Task: estimate the r2SCAN result for Na2Sr3NpO6 (space group C2/m).
Answer: magnetic moment 0.00 Bohr magnetons per atom